Simulation summary

[DFT-PBEsol] Li2ScTlS2Se2 in P1: formation energy per atom = -1.0 eV per atom
[r²SCAN+rVV10] CdZn4Se4Te in Imm2, at p = 0.5 GPa: atomic volume = 24 Å^3/atom